DFT results

We ran PBEsol on HSE06 geometries on the hydrogen-hydrogen pair (H_i–H_i) in beta-Si3N4 (space group P63/m, hexagonal) (charge -1, spin 1/2, about Cs symmetry, nucleus: Si with 4 N at 1.74 to 1.85 Å, with the most spin, mean of 2 alike) (remark: this charge is never the stable one; the isotropic part lacks core polarization) and found that its ²⁹Si a_iso is -73.9 MHz and its ²⁹Si dipolar hyperfine coupling T (A∥ = a_iso + 2T) is -22.3 MHz.
When the magnesium-nitrogen pair (Mg_Si–N_O) in quartz (SiO2) (space group P3221, trigonal) (charge +2, spin 1/2, about C1 symmetry, nucleus: Si with 4 O at 1.60 to 1.69 Å, 2.65 Å from the atom with the most spin) is calculated with DD-PBE0 on HSE06 geometries (remark: the isotropic part lacks core polarization), the ²⁹Si a_iso is -73.6 MHz and the ²⁹Si dipolar hyperfine coupling T (A∥ = a_iso + 2T) is -5.84 MHz.
When Ti on Si's site in diamond cubic Si (space group Fd-3m) (charge -1, spin 1/2, about D2d symmetry, nucleus: Si with 4 Si at 2.33 to 2.36 Å, 3.89 Å from the atom with the most spin, mean of 8 alike) is calculated with DFT-HSE06 (remark: sensitive to the k-mesh; the isotropic part lacks core polarization), the ²⁹Si a_iso is -22.6 MHz and the ²⁹Si dipolar hyperfine coupling T (A∥ = a_iso + 2T) is -0.64 MHz.
We ran DD-PBE0 on HSE06 geometries on a carbon divacancy (v_C–v_C) in 4H-SiC (space group P63mc, hexagonal) (4H polytype, charge -1, spin 1/2, on the quasi-cubic site of C and the quasi-cubic site of C, about C1 symmetry, nucleus: Si with 2 C at 2.14 to 2.16 Å and 3 Si at 2.33 to 2.45 Å, 3.91 Å from the atom with the most spin) (remark: the isotropic part lacks core polarization) and found that its ²⁹Si a_iso is -77.7 MHz and its ²⁹Si dipolar hyperfine coupling T (A∥ = a_iso + 2T) is -1.08 MHz.
When a copper atom occupying a silicon lattice site (Cu_Si) in zinc-blende SiGe (an ordered alloy, charge -2, spin 1/2, about Cs symmetry, nucleus: Si with 4 Ge at 2.41 Å, 5.88 Å from the atom with the most spin, mean of 2 alike) is calculated with DD-PBE0 on HSE06 geometries (remark: the isotropic part lacks core polarization), the ²⁹Si a_iso is -25.2 MHz and the ²⁹Si dipolar hyperfine coupling T (A∥ = a_iso + 2T) is -4.31 MHz.